Simulation summary

We ran r2SCAN+D3(BJ)-ATM on BaCaLaNbO6 (Cm) and found that its mean electronic relative permittivity is 4.432 and its long-wavelength refractive index (mean over directions) is 2.105. We ran r2SCAN+D3(BJ) on Cs2BaZn2Se4 (C2/m) and found that its mean electronic relative permittivity is 4.505 and its long-wavelength refractive index (mean over directions) is 2.122. We ran GGA-PBEsol on Ag2Al2Se3S (C2) (remark: doubtful) and found that its mean electronic relative permittivity is 7.038 and its long-wavelength refractive index (mean over directions) is 2.653. When BaAl2O4 (C2, monoclinic) is calculated with GGA-PBEsol, the mean electronic relative permittivity is 3.075 and the long-wavelength refractive index (mean over directions) is 1.754. In experiments on BaAl2O4 (P63), the refractive index is 1.683 (at 589 nm). We ran GGA-PBEsol on FrCs3At4 (Im-3m, cubic) and found that its mean electronic relative permittivity is 3.923, its long-wavelength refractive index (mean over directions) is 1.981 and its birefringence (extraordinary less ordinary index) is 0.000. When SrNiSeO6 (P312, trigonal) is calculated with HLE16 (remark: doubtful), the mean electronic relative permittivity is 5.878 and the long-wavelength refractive index (mean over directions) is 2.425. We ran DFT-LDA on SrGeF6 (R-3, rhombohedral) and found that its mean electronic relative permittivity is 1.960, its long-wavelength refractive index (mean over directions) is 1.400 and its birefringence (extraordinary less ordinary index) is 0.005. We ran GGA-PBEsol on RbMg4SbBi2 (P4/mmm, tetragonal) (remark: doubtful: two programs disagree under PBEsol) and found that its mean electronic relative permittivity is 10.94 and its long-wavelength refractive index (mean over directions) is 3.307. When SrCa2Se3 (Immm, orthorhombic) is calculated with GGA-PBEsol, the mean electronic relative permittivity is 5.693 and the long-wavelength refractive index (mean over directions) is 2.386. When Mg2SnGeAs4 (I-4, tetragonal) is calculated with GGA-PBEsol (remark: doubtful), the mean electronic relative permittivity is 12.41 and the long-wavelength refractive index (mean over directions) is 3.523. When Lu2CN2O2 (P63/mmc, hexagonal) (on the lattice of Y2CN2O2) is calculated with HLE16, the mean electronic relative permittivity is 3.418, the long-wavelength refractive index (mean over directions) is 1.849 and the birefringence (extraordinary less ordinary index) is 0.311. We ran GGA-PBEsol on BaTe (Pm-3m) (remark: doubtful) and found that its mean electronic relative permittivity is 9.280 and its long-wavelength refractive index (mean over directions) is 3.046. When BaTe (Fm-3m) is measured, the refractive index is 2.44 (at 589 nm). When BaTe (rock-salt, Fm-3m) is measured, the electronic permittivity is 5.3.